PbCdBr<sub>2</sub>I<sub>2</sub> in C2/m, +1.12% shear strain between [010] and [001] by DFT-LDA -> wavenumber of the lowest-lying optical phonon at the Brillouin zone centre (negative if imaginary) 32.57 cm-1
cobalt indium silicide (CoInSi) in P2<sub>1</sub>/m, +1% biaxial strain in the (010) plane by PET-OMat-S (machine-learned potential) -> wavenumber of the lowest-lying optical phonon at the Brillouin zone centre (negative if imaginary) 98.73 cm-1